First-principles data

- Cu2O in Cmcm: r2SCAN energy difference ΔE with respect to the Pn-3m phase 92.91 meV atom⁻¹